formula, space group, system, method, remark, result
"GeF3–SnH3 + H2O (aqueous Ge–Sn cleavage, GeSn cluster model)", -, "3 additional explicit water molecules, pure water, associative mechanism", LC-ωPBE-D3(BJ)/SMD//B3LYP-D4, this method missed its lab check, "effective activation Gibbs energy at 25 °C (maximum rise above the lowest preceding minimum, reactants included) 181.1 kJ mol⁻¹; log10(k_Eyring/s⁻¹) per bond at 25 °C in pure water -18.9"
an O vacancy in amorphous In-Zn oxide (In:Zn = 1:3), -, mean over 8 sites with 1 In + 3 Zn around the O site, HSE, a learned potential made the glass; not checked against measurements, "lowest single-hop vacancy migration barrier, charge +2 0.50 eV"
amorphous InGaZnO4 of low density (5.24 g/cm³), -, "Zn atom (bonded to 4 O at 1.92 to 2.22 Å), defect-free, quenched sample 2", r²SCAN, "such values missed their lab check; a learned potential made the glass; the sign means little, as η is near 1", zinc-67 quadrupolar coupling C_Q 27.7 MHz; asymmetry parameter of the nuclear quadrupole interaction 0.93
monoclinic (P21/c) ZrO2 with La on 12.5% and Ge on 6.25% of cation sites and compensating vacancies on 3.12% of O sites, -, "fully relaxed Zr26La4Ge2O62 supercell, one special quasi-random structure", r2SCAN+rVV10, -, O effective coordination number 3.1; average bond distance of O to its bonded neighbors 2.125 Å
bulk GaAs (F-43m) in which 3.12% of the gallium sites are occupied by tin (impurity density 6.9×10²⁰ cm⁻³), -, "neutral dopants in a periodic supercell, undoped r2SCAN lattice parameters, without SOC", HSE06 on r2SCAN geometries, this method missed its lab check, calculated ΔE_g on doping (host-like band edges) -0.053 eV
"(010)-oriented 180° domain boundary in polar orthorhombic Zr0.75Hf0.25O2, space group Pca2_1", -, "with the tetragonal pattern reversed and the polar layers in register, which is locally Pbca, cations ordered with one Hf in each 12-atom cell", HSE06 on r2SCAN+rVV10 geometries, not checked against measurements, wall energy -5.2 mJ/m²; barrier for the whole wall to move one step with oxygen crossing the cation plane 242.8 mJ/m²
gas-phase dissociative ionization e⁻ + Rh(NMe2)3 → Rh(NMe2)2⁺ + NMe2 + 2 e⁻, -, -, PBE0-D3(BJ)//ωB97X-D3(BJ), not checked against measurements; the double hybrid and the other functionals disagree; a ground state's spin is unsure, thermochemical reaction threshold ΔE(0 K) 8.99 eV
aqueous [Ni(C2HO4)(H2O)5]⁺, -, "octahedral, triplet, ligand bound by 1 carboxyl O, protonated at carboxyl O; ligand, in any protonation state: oxalate", ωB97M-V/SMD//B3LYP-D4 with no outer waters, -, IAO charge on Ni 1.40 e; intrinsic atomic orbital charge on the oxalate ligand -0.79 e; average net charge per water ligand from IAO population analysis 0.08 e; highest IAO charge on any H atom 0.435 e; integrated spin density on Ni 1.78
the gas-phase protolysis Ru(EtCp)(dmpd) + HCl → Ru(dmpd)Cl + EtCpH, -, "EtCpH: 1-ethylcyclopentadiene, dmpd: 2,4-dimethylpentadienyl", ωB97M-V//ωB97X-D3(BJ), this method missed its lab check on transition metals' reaction enthalpies, enthalpy change from reactants to products at 298 K 155.9 kJ mol⁻¹; ΔG_r at 1 bar and 100 °C 132.4 kJ mol⁻¹; ΔG_r at 1 bar and 200 °C 126.4 kJ mol⁻¹; ΔG_r at 1 bar and 300 °C 120.7 kJ mol⁻¹; ΔG_r at 1 bar and 400 °C 115.2 kJ mol⁻¹
unsupported (001) nanosheet comprising 6 cationic layers of antipolar Pbca-HfO2, -, "hkl in the 10.0 × 5.2 × 5.0 Å cell setting, 5 H2O/52 Å² adsorbed on each face", one-shot HSE06 on r2SCAN+rVV10 orbitals and geometries, not checked against measurements, "energy measured from the monoclinic (P21/c) bulk and a reservoir of free H2O at 0 K 17.1 meV per cation; relative energy of the parent bulk polymorph, referenced to bulk monoclinic P21/c 56.9 meV per cation"
cubic ScAl3, Pm-3m, "Al_Sc at the (111) SISF, 1/3[-1-12] translation across the fault plane", RPBE on r2SCAN geometries, not checked against measurements, "E_seg at the site nearest the fault plane, negative for binding -0.332 eV"
interstitial F in amorphous In-Ga-Zn oxide (In:Ga:Zn = 1:2:1), -, "at a site where it rests at charge -1 as a fluoride ion, with F bonded to Zn at 2.04 Å, Ga at 2.05 Å, Fermi level at the conduction band minimum, against ½F2", r²SCAN, a learned potential made the glass; not checked against measurements; one site in one model, defect formation energy E^f[X^q] for q = -1 -3.34 eV
hydroxylated α-Al2O3(0001) (15.3 bridging OH/nm²), -, "band of the Al-O stretch of OH bonded to two Al (mixed with the bend of OH bonded to two Al; motion of the slab's own bonds; 5 modes per cell) at the reacting site before the step O-H* + O-HfCl3* → (O)2HfCl2* + HCl (earlier: HfCl4 binds at O-H and loses Cl as HCl), 1.4 nm² supercell", r2SCAN+rVV10, "such values missed their lab check in r2SCAN+rVV10; less sure, as it couples to atoms that were held", "intensity-weighted ⟨ν̃_harm⟩ 697 cm⁻¹; harmonic freq. (deuterated, H → D) 683 cm⁻¹"
reaction AlF(NH2)(g) → Al(NH2)(g) + F(g), -, -, r2SCAN-D4//ωB97X-D3(BJ), not checked against measurements, bond dissociation energy at 0 K 5.18 eV
Mg3Hg, R32, r2SCAN structure, HSE, -, Sharvin conductance per unit area through the (0001) plane 0.432 ×10¹⁵ S/m²; Sharvin conductance per unit area through the (10-10) plane 0.453 ×10¹⁵ S/m²; Sharvin conductance per unit area through the (11-20) plane 0.448 ×10¹⁵ S/m²; Sharvin conductance per unit area through the (10-11) plane 0.449 ×10¹⁵ S/m²
gaseous TaCl4(OSiMe3), -, name: tetrachloro(trimethylsiloxo)tantalum, ωB97X-D3(BJ), -, minimum center–ligand bond length r(Ta–Cl) 2.301 Å; largest Ta–Cl separation between centre and ligand 2.346 Å; Ta–O interatomic distance 1.810 Å; θ_min(Cl–Ta–Cl) 88 deg; widest angle at tantalum between two Ta–Cl bonds 171 deg; Cl-Ta-O bond angle (min.) 93 deg